Simulation summary

Within DFT-PBE, ordered WGe₀.₇₅Si₁.₂₅ (space group Cm, No. 8) is found to have a D(E) averaged from about 0.4 eV below to about 0.4 eV above E_F of 0.191 states/eV per atom. Mg5Al (space group P2/m) was studied in LDA (VWN), where its D(E) averaged from about 0.4 eV below to about 0.4 eV above E_F equals 0.390 states/eV per atom. Within DFT-PBEsol, Ir₂PtCuAl₈ (space group C222, No. 21) (+1.2% uniaxial strain along [001]) (remark: doubtful: the average over energy may be far from the value at the Fermi level itself, and can even change the other way) is found to have a D(E) averaged from about 0.4 eV below to about 0.4 eV above E_F of 0.426 states/eV per atom. CdCoO₃ (space group P4/mmm, No. 123) (started as P4/mmm) was studied in LAK, where its D(E) averaged from about 0.4 eV below to about 0.4 eV above E_F equals 0.420 states/eV per atom, its spin polarisation near the Fermi level equals -61.94 % and its maximum site-projected spin moment equals 2.049 Bohr magnetons. Pd₈In₃Sn (space group P-6m2, No. 187) was studied in SCAN, where its D(E) averaged from about 0.4 eV below to about 0.4 eV above E_F equals 0.363 states/eV per atom. Within DFT-r2SCAN, TiRuNi₂Si₈ (space group P2/m, No. 10) (at 2 GPa) is found to have a D(E) averaged from about 0.4 eV below to about 0.4 eV above E_F of 0.255 states/eV per atom. Within DFT-PBEsol, Fe2PtPdNi8 (space group P2/m) (+3% biaxial strain in the (001) plane) is found to have a D(E) averaged from about 0.4 eV below to about 0.4 eV above E_F of 1.130 states/eV per atom, a spin polarisation near the Fermi level of -58.86 % and a maximum site-projected spin moment of 3.004 Bohr magnetons. Within DFT-PBEsol, PbRu3O8 (space group C2/m) (-2% uniaxial strain along [001]) is found to have a D(E) averaged from about 0.4 eV below to about 0.4 eV above E_F of 0.590 states/eV per atom, an elastic strain energy of 1.384 meV atom⁻¹ and an axial stress under uniaxial loading (tensile positive) of -1.858 GPa.